When a neutral Al vacancy (5-fold site) in LaGaAl3 in I4mm (45-atom cell) is calculated with PBEsol, the N(E) within ~0.4 eV of EF is 0.456 states/eV per atom.

We ran r2SCAN on CrRhPtPd in P4mm, No. 99 and found that its N(E) within ~0.4 eV of EF is 0.818 states/eV per atom and its largest on-site spin moment is 2.785 μ_B.

When a nickel dopant on a platinum site (Ni_Pt) (site 1 of 2) in Pt4Cu3 in I4/mmm, No. 139 (1 in every 20 substituted) is calculated with r2SCAN, the N(E) within ~0.4 eV of EF is 0.933 states/eV per atom.

When Ti8MoSi3C3 in Cm, No. 8 (middle pair) is calculated with optPBE-vdW, the N(E) within ~0.4 eV of EF is 0.566 states/eV per atom.

When TaCoAl2 in P4/mmm, No. 123 is calculated with r2SCAN+SOC, the N(E) within ~0.4 eV of EF is 0.427 states/eV per atom.

When VIr6Rh in P4/mmm, No. 123 is calculated with HSE06, the N(E) within ~0.4 eV of EF is 0.687 states/eV per atom.

We ran HISS+SOC on Lu substituting for Sc in Sc3RuAl3Sn2 in P-62m (1 in 9) and found that its N(E) within ~0.4 eV of EF is 0.165 states/eV per atom.

When a carbon dopant on a boron site (C_B) in LaOs2B2 in Fddd, No. 70 (1 in every 12 substituted) is calculated with rev-vdW-DF2, the N(E) within ~0.4 eV of EF is 0.406 states/eV per atom.

When a lead dopant on an indium site (Pb_In) (site 3 of 5) in Sr3ScIn12 in P4/mmm, No. 123 (1 in every 24 substituted) is calculated with TASK, the N(E) within ~0.4 eV of EF is 0.437 states/eV per atom.

We ran PBEsol on Ti7Bi in I4/mmm (remark: doubtful: it relaxed to a cell whose proportions differ from the given one's by over 8%) and found that its N(E) within ~0.4 eV of EF is 1.354 states/eV per atom.

We ran rVV10 on a bismuth dopant on a titanium site (Bi_Ti) (site 2 of 2) in TaTi2SnSe8 in P3m1, No. 156 (16.7% Bi doping) and found that its N(E) within ~0.4 eV of EF is 0.404 states/eV per atom.

When a phosphorus dopant on a carbon site (P_C) (site 3 of 3) in Sn3Si4C3 in P1, No. 1 (1 in every 9 substituted) is calculated with r2SCAN+SOC, the N(E) within ~0.4 eV of EF is 0.183 states/eV per atom.

We ran r2SCAN+SOC on a silicon dopant on a germanium site (Si_Ge) in Ba5Ge2Bi in Fmmm, No. 69 (1 in every 8 substituted) and found that its N(E) within ~0.4 eV of EF is 0.439 states/eV per atom.

We ran r2SCAN+SOC on an yttrium dopant on a molybdenum site (Y_Mo) in alpha-MoB2 in P6/mmm, No. 191 (1 in every 8 substituted) and found that its N(E) within ~0.4 eV of EF is 0.424 states/eV per atom.

We ran r2SCAN on Bi substituting for Si in LuPd2Si in Pnma (1 in 8) and found that its N(E) within ~0.4 eV of EF is 0.362 states/eV per atom.

When Nb4CoRh3 in Fmm2, No. 42 is calculated with mBEEF, the N(E) within ~0.4 eV of EF is 0.957 states/eV per atom.